Computed values

Crystal, Symmetry, Method, Result
Pd2Cu3Zn, "C2/m, No. 12", r²SCAN, orbital-resolved DOS at E_F for Pd 4d (eV⁻¹ per Pd atom) 0.24; orbital-resolved DOS at E_F for Cu 3d (eV⁻¹ per Cu atom) 0.096; orbital-resolved DOS at E_F for Zn 3d (eV⁻¹ per Zn atom) 0.008
orthorhombic SrIrO3, -, r²SCAN, orbital-resolved DOS at E_F for Sr 4d (eV⁻¹ per Sr atom) 0.042; orbital-resolved DOS at E_F for Ir 5d (eV⁻¹ per Ir atom) 1.18; orbital-resolved DOS at E_F for O 2p (eV⁻¹ per O atom) 0.24